DFT results

Compound	Space group	System	Theory	Remark	Result
InGaZnO4	P2/m	W on In's site next to a vacancy of In, Ga and Zn ordered in rows, charge 0, on the In site with 6 O at 2.15 to 2.21 Å and the In site with 6 O at 2.17 to 2.23 Å, atom: W with 6 O at 1.83 to 2.17 Å, part of the defect	HSE06 ΔSCF on r²SCAN geometries	such values missed their lab check, which had only other elements	W 4f core-level shift with respect to W_Ga in the +3 charge state -1.18 eV
amorphous Al2O3 between W(110) electrodes with 6.2 more O per nm²	-	W atom (bonded to 13 W at 2.71 to 3.23 Å and 1 Al at 2.73 Å; bonded to the added Al; 2.2 Å into the electrode from the electrode's outer plane) at Al on W's site (in the electrode's outer plane) in a stack	r²SCAN ΔSCF	atoms' shifts narrowly missed their lab check; one small model of the interface; the stack has a lower, rebuilt form; includes a wider rearrangement of the stack	defect-induced shift in the W 4f binding energy of the same atom -0.17 eV
tungstenite (WS$_2$)	No. 194	Se substitutional on S, 2H polytype, at the measured lattice, charge 0, atom: W with 5 S at 2.40 Å and 1 Se at 2.52 Å, 2.5 Å from the defect	r²SCAN ΔSCF	such values missed their lab check, which had only other elements	W 4f XPS chemical shift relative to the defect-free host -0.07 eV; W 4f initial-state CLS vs. defect-free bulk -0.06 eV; ΔE$_B$(W 4f) due to final-state effects (vs. the pristine host) -0.01 eV
2H-WSe$_2$	-	P substitutional on Se, 2H polytype, at the measured lattice, charge -1, atom: W with 1 P at 2.44 Å and 5 Se at 2.52 to 2.54 Å, 2.4 Å from the defect	HSE06 ΔSCF on r²SCAN geometries	such values missed their lab check, which had only other elements	W 4f XPS chemical shift relative to the defect-free host -0.61 eV